Computed values

Mn<sub>3</sub>Ge (space group Pm-3m) | DFT-LDA | net spin moment 1.15 μB/atom; vs observed: Mn3Ge (D0_22, I4/mmm): saturation moment per atom = 0.23 μB (298 K, composition Mn3.4Ge)
tetragonal Fe2NNiPt (space group P4/mmm) | DFT (PBEsol) | bulk elastic modulus 246 GPa
MgZr<sub>6</sub>Al (space group Cmmm), ordered, space group P4/mmm | EAM (force field) | average volume per atom 22.4 A^3/atom
Zr<sub>2</sub>InN MAX phase, ε = +1% along [0001], all other strain components zero | HISS | density of states within about 0.2 eV of the Fermi energy 0.344 states/eV per atom | strain energy E<sub>s</sub> 1.475 meV/atom | applied uniaxial stress (σ > 0 for tension) 2.390 GPa
SnF<sub>2</sub>O<sub>3</sub>S<sub>2</sub> (space group P3<sub>1</sub>21) | rev-vdW-DF2 | density of states within about 0.4 eV of the Fermi energy 0.100 states/eV per atom
Ni<sub>9</sub>InSn<sub>2</sub> (space group P-6m2) | DFT (PBEsol) | density of states within about 0.4 eV of the Fermi energy 1.372 states/eV per atom | spin polarization near E<sub>F</sub> -43.99 % | largest local spin magnetic moment μ<sub>spin</sub> 0.654 Bohr magnetons
LaNiAl (space group C2/m), +1.12% shear deformation between [010] and [100] | HSE06 hybrid DFT | density of states within about 0.2 eV of the Fermi energy 0.377 states/eV per atom | strain energy E<sub>s</sub> 0.433 meV/atom | stress in shear 0.593 GPa
BaCaY2O8 (space group Cm) | r2SCAN meta-GGA | ΔE<sub>f</sub> -2.53 eV per atom
M-type GdTaO<sub>4</sub> | DFT (PBEsol) | largest local spin magnetic moment μ<sub>spin</sub> 6.784 Bohr magnetons
WS<sub>2</sub>, two-dimensional structure, +0.5% in-plane biaxial strain | GFN1-xTB (tight binding) | calculated smallest valence-to-conduction band gap at the same k-point 2.074 eV
Mo<sub>3</sub>Mn<sub>5</sub> (space group P4/mmm) | DFT (PBEsol) | net spin moment 0.64 μB/atom
AlB4N5 (space group I-4), +1.5% uniaxial strain along [001] | PET-MAD-S 1.6 (machine-learned potential) | average volume per atom 6.7 A^3/atom